First-principles data

Experimentally, CO2 (dry ice, Pa-3) has a density of 1560 kg/m³. When CO2 in I-42d is calculated with HSE06 hybrid DFT, the calculated density is 3.228 g/cc, the nearest-neighbor distance averaged over all atoms is 1.383 Å, the lattice parameter a is 3.909 Å, the cell length c is 5.927 Å and the mean distance d_avg of the 4 nearest atoms from the C site is 1.383 Å.
When cubic RhCoAl2 in Pm-3m, #221 is calculated with DFT (PBEsol), the calculated density is 7.324 g/cc, the nearest-neighbor distance averaged over all atoms is 2.480 Å and the lattice parameter a is 5.806 Å.
We ran HSE06 hybrid DFT on cubic LiLuNiPb in F-43m, #216 (+1.5% biaxial strain in the (001) plane) and found that its calculated density is 10.50 g/cc, its nearest-neighbor distance averaged over all atoms is 2.844 Å, its shortest bond length from Li to its first coordination sphere is 2.844 Å, its longest center-to-vertex distance in the Li coordination polyhedron is 2.844 Å and its relative change in the (001) interplanar spacing is -1.098 %.
When trigonal TiSn3S5Te3 in P3m1, #156 is calculated with r²SCAN+D3(BJ), the calculated density is 5.148 g/cc, the nearest-neighbor distance averaged over all atoms is 2.637 Å, the lattice parameter a is 3.743 Å, the cell length c is 25.18 Å and the mean distance d_avg of the 3 nearest atoms from the Ti site is 2.441 Å.
When tetragonal Co2Si3 in P-4c2, #116 is calculated with DFT (PBEsol), the calculated density is 5.667 g/cc, the nearest-neighbor distance averaged over all atoms is 2.220 Å, the lattice parameter a is 5.340 Å, the cell length c is 8.309 Å and the mean first-shell distance ⟨R⟩ for the Si site is 2.305 Å.
When UAg2 in Cmcm is calculated with DFT (PBEsol), the calculated density is 12.03 g/cc, the nearest-neighbor distance averaged over all atoms is 2.829 Å, the lattice parameter a is 4.445 Å, the unit-cell edge length b is 10.43 Å, the cell length c is 5.406 Å and the mean first-shell distance ⟨R⟩ for the Ag site is 2.950 Å.
When tetragonal MgCoAu2B in P4/mmm, #123 is calculated with r2SCAN meta-GGA, the calculated density is 10.96 g/cc, the nearest-neighbor distance averaged over all atoms is 2.240 Å, the lattice parameter a is 4.332 Å, the cell length c is 3.939 Å and the mean distance d_avg of the 2 nearest atoms from the Au site is 2.166 Å.
When triclinic Ag2CdGeTe3S in P1, #1 (P1 order with 50% unlike pairs) is calculated with HSE06 hybrid DFT, the calculated density is 5.667 g/cc, the nearest-neighbor distance averaged over all atoms is 2.512 Å, the lattice parameter a is 7.578 Å, the unit-cell edge length b is 7.599 Å and the cell length c is 8.745 Å.
We ran r2SCAN meta-GGA on orthorhombic Ni3AuCu2Bi2 in Amm2, #38 and found that its calculated density is 12.01 g/cc, its nearest-neighbor distance averaged over all atoms is 2.572 Å, its lattice parameter a is 4.166 Å, its unit-cell edge length b is 6.116 Å, its cell length c is 9.962 Å and its mean distance d_avg of the 12 nearest atoms from the Bi site is 2.907 Å.
When monoclinic Ag2HgSiS2Te2 in C2, #5 is calculated with r2SCAN meta-GGA, the calculated density is 6.007 g/cc, the nearest-neighbor distance averaged over all atoms is 2.411 Å, the lattice parameter a is 13.24 Å, the unit-cell edge length b is 5.949 Å, the cell length c is 5.897 Å and the angle β between the conventional lattice vectors a and c is 114.6 °.
We ran r2SCAN meta-GGA on rhombohedral GaAl6N4As3 in R3m, #160 and found that its calculated density is 4.002 g/cc, its nearest-neighbor distance averaged over all atoms is 2.044 Å, its lattice parameter a is 3.462 Å, its cell length c is 61.45 Å and its mean distance d_avg of the 4 nearest atoms from the N site is 2.027 Å.
We ran r2SCAN meta-GGA on Cs2RbCoO6 in Fm-3m and found that its calculated density is 4.397 g/cc and its lattice parameter a is 9.145 Å.
We ran DFT (PBEsol) on orthorhombic Rb2CsNbO4 in Aem2, #39 and found that its calculated density is 3.874 g/cc, its nearest-neighbor distance averaged over all atoms is 2.209 Å, its lattice parameter a is 8.320 Å, its unit-cell edge length b is 8.343 Å and its cell length c is 11.38 Å.
We ran r2SCAN meta-GGA on Rb2Sc2As2S in I4/mmm and found that its calculated density is 3.599 g/cc, its nearest-neighbor distance averaged over all atoms is 2.809 Å, its lattice parameter a is 4.828 Å, its cell length c is 17.53 Å and its mean distance d_avg of the 4 nearest atoms from the As site is 2.977 Å.
When orthorhombic ZrNb6C2N5 in Imm2, #44 is calculated with r2SCAN meta-GGA, the calculated density is 7.925 g/cc, the nearest-neighbor distance averaged over all atoms is 2.196 Å, the lattice parameter a is 3.161 Å, the unit-cell edge length b is 4.437 Å, the cell length c is 22.20 Å and the mean distance d_avg of the 6 nearest atoms from the Zr site is 2.247 Å.
When orthorhombic EuCa2Sn4 in Immm, #71 is calculated with DFT (PBEsol), the calculated density is 5.674 g/cc, the nearest-neighbor distance averaged over all atoms is 3.041 Å, the lattice parameter a is 4.393 Å, the unit-cell edge length b is 4.626 Å, the cell length c is 20.36 Å and the mean distance d_avg of the 8 nearest atoms from the Eu site is 3.492 Å.